DFT results

EuCo$_3$O$_6$ (C2/m)
functional: r²SCAN+U
Eu magnetic moment: 6.02 Bohr magnetons

Mn2CoInN (P4/mmm)
functional: DFT (r2SCAN)
heat of formation: -0.2 eV atom⁻¹

SrAg2In (P63/mmc)
functional: DFT (r2SCAN)
occupation n_4d per Ag atom: 9.8
Ag 4d-band center vs. E$_F$ (occupied states): -5.11 eV
occupation n_5s per In atom: 1.5
In 5s-band center vs. E$_F$ (occupied states): -5.77 eV
occupation n_5p per In atom: 3.0
In 5p-band center vs. E$_F$ (occupied states): -2.09 eV

Mn$_3$Rh$_{12}$Ir (P4/mmm)
functional: DFT (r2SCAN)
NN Mn–Rh separation: 2.68 Å
NN Rh–Ir separation: 2.68 Å
shortest Rh–Rh distance: 2.68 Å

VCuFrF6 (Imma, orthorhombic)
functional: r²SCAN+U shifted to the HSE06 gap
direct optical absorption onset E$_{onset}$ at 1 μm⁻¹: 2.80 eV
calculated absorption onset energy minus bandgap: 0.02 eV
direct optical absorption onset E$_{onset}$ at 10 μm⁻¹: 2.82 eV
optical absorption coefficient for vertical transitions at a wavelength of 589 nm: 0.00 per μm
ideal PCE at 0.5 μm absorber thickness (direct transitions only): 6.1 %

CsBaNpO$_4$ (I4mm)
functional: DFT (r2SCAN)
hole effective mass in the ab plane: 2.0 mₑ

RaPt$_2$O$_6$ (P-31m)
functional: DFT (r2SCAN)
modulus of the Pt atomic spin moment with SO coupling: 0.28 Bohr magnetons
modulus of the O atomic spin moment with SO coupling: 0.15 Bohr magnetons

Sr$_4$P$_3$ (I-43d)
functional: r²SCAN+rVV10
average Bader charge of Sr: 1.39 e
average Bader charge of P: -1.85 e

La2Ge2Bi (Cmmm)
functional: r²SCAN+rVV10
reflectance dip wavelength: 430 nm
reflectance R(λ$_{dip}$): 47 %

C8H6N2O5W (P-1)
functional: r²SCAN+rVV10
cohesive energy including spin-orbit coupling: 5.30 eV atom⁻¹

NaSrInCl$_6$ (P-31c)
functional: r²SCAN+rVV10
NN In–Cl separation: 2.53 Å
NN Na–Cl separation: 2.83 Å
NN Sr–Cl separation: 2.88 Å

Rb$_2$KNiF$_6$ (I4/mmm)
functional: r²SCAN+U
hole effective mass in the ab plane: 2.6 mₑ

Zr$_2$FePd$_9$ (P4/mmm)
functional: DFT (r2SCAN)
elastic tensor component C$_{11}$: 268 GPa
elastic tensor component C$_{12}$: 141 GPa
elastic tensor component C$_{13}$: 145 GPa
elastic tensor component C$_{33}$: 263 GPa
elastic tensor component C$_{44}$: 105 GPa
elastic tensor component C$_{66}$: 100 GPa

Ba$_2$Cu$_2$GaF$_{12}$ (P-1)
functional: r²SCAN shifted to the HSE06 gap
long-wavelength limit of the optical refractive index n$_∞$: 2.02
ε$_∞$: 4.07
refractive index at 589 nm: 1.60
long-wavelength birefringence: 0.899
birefringence at 589 nm: 0.349
direct optical absorption onset E$_{onset}$ at 1 μm⁻¹: 0.88 eV

Sr$_4$RuNbO$_8$ (Cmmm)
functional: DFT (r2SCAN)
crystal density: 5.63 g/cm³

LaIr$_3$Pd$_2$ (P6/mmm)
functional: DFT (r2SCAN)
unscreened free-electron (Drude) plasma energy: 4.96 eV
lowest principal unscreened plasma frequency: 4.39 eV
energy of the lowest-lying plasmon: 10.47 eV
LSPR quality factor −ε′/ε″ (λ = 633 nm): 0.38
solar absorptance at zero transmittance: 32 %
visible transmittance T$_{vis}$ at a film thickness of 10 nm: 17 %